Compound & Space group & Case & Theory & Energy relative to the unstrained structure [meV atom⁻¹] & Uniaxial tensile stress (negative in compression) [GPa] \\
\hline
CsBrF6 & R-3 & -2.25% [0001] uniaxial strain & DFT (PBEsol) & 0.956 & -0.724 \\